Task: estimate the rev-vdW-DF2 result for atomic N adsorbed on Mo(110) precovered with 10.7 O per nm² (1.12 nm² cell) (remark: the layer rearranges into a higher form than its reference, and a lower one may exist; the layer has a lower arrangement that the search missed).
Answer: shortest bond from adsorbate N to surface Mo 1.96 Å

Task: estimate the ωB97M-V/SMD//B3LYP-D4 result for the breaking of the In-Sb bond in a cluster model of InSb, InCl₂(H₂O)-SbH₂, on reaction with HBr in the aqueous phase (3 further explicit waters, etchant at 1 mol/L, its parts already together, a path on which the metal first binds the new group) (remark: this method missed its lab check; includes the metal's uptake of water; the metal may hold too few waters).
Answer: electronic energy of the reactant complex relative to the separated reactants -41.7 kJ/mol, electronic energy of the first transition state relative to the separated reactants (In-Br forms) -37.9 kJ/mol, electronic energy of the first intermediate relative to the separated reactants (with the bond whole and a new group other than water on the metal) -72.7 kJ/mol, electronic energy of the second transition state relative to the separated reactants (H transfer) 21.3 kJ/mol, electronic energy of the second intermediate relative to the separated reactants (with the bond whole and a new group other than water on the metal) -36.5 kJ/mol and electronic energy of the third transition state relative to the separated reactants (In-Sb breaks) -32.3 kJ/mol

Task: estimate the RPBE + transition-state theory with r²SCAN vibrations result for Ni₅Al₃ [Cmmm] (0.2 at.% excess Ni, with the a axis shorter than b) (remark: the same calculation in r2SCAN missed its lab check on diffusion in compounds; a lower path may exist).
Answer: Arrhenius activation energy at 300 °C of the net-transport (not tracer) diffusivity of Al (along b) 3.00 eV, log10 of the net-transport (not tracer) diffusivity of Al in cm²/s at 100 °C (along b) -41.7, log10 of the net-transport (not tracer) diffusivity of Al in cm²/s at 300 °C (along b) -27.6 and log10 of the net-transport (not tracer) diffusivity of Al in cm²/s at 400 °C (along b) -23.7

Q: What does rev-vdW-DF2 give for the surface step CH₃* + O* → CH₂* + OH* on the (0001) face of ruthenium?
A: The C-H distance in the transition state (breaking bond) is 1.53 Å, the H-O distance in the transition state (forming bond) is 1.26 Å, the magnitude of the transition state's imaginary frequency (rigid slab) is 1545 cm-1, the net Bader charge on the adsorbate in the transition state is -1.03 e and the zero-point correction to the forward barrier is -0.14 eV.

Task: estimate the scalar-relativistic ωB97M-V result for a neutral S atom interacting with a neutral In atom in vacuum (lowest electronic state found, classical scattering by the repulsive part of the potential, by centre-of-mass energy) (remark: not checked against measurements; the basis may hold a barely bound electron too tightly).
Answer: momentum-transfer cross section (at 3000 eV) 0.623 Å²

Task: estimate the RPBE//r²SCAN+rVV10 result for the reaction H(surface) + HBr(g) → Br(surface) + H2(g) on H-terminated Si(111) (one H per top Si atom) with 5.2 H per nm² replaced by Br (1.15 nm² cell) (remark: r2SCAN+rVV10 missed its lab check on metals).
Answer: mean reaction energy (from zero up to this coverage) -0.57 eV and mean reaction energy (from 2.6 per nm² up to this coverage) -0.45 eV

Task: estimate the DFT-r2SCAN result for molybdenum atom replacing nickel at the Σ3 [1-10](112) symmetric tilt grain boundary in NiAl of CsCl type (substituting for Ni 1.3 Å from the boundary plane, one solute atom per 0.80 nm²) (remark: not checked against measurements).
Answer: segregation energy from a substitutional site in bulk NiAl (negative if bound) -0.21 eV

Q: What does HISS give for interstitial O in amorphous InGaZnO4 of low density (5.24 g/cm³) (at a site where it rests at charge 0 as a peroxide ion, with O bonded to In at 2.15 Å, In at 2.43 Å, and O bonded to In at 2.15 Å, In at 2.23 Å, Fermi level at the conduction band minimum, against ½O2) (remark: a learned potential made the glass; not checked against measurements, and a related check on crystals missed; one site in one model; includes a lasting rearrangement of the glass)?
A: The formation energy (charge -2) is -1.97 eV.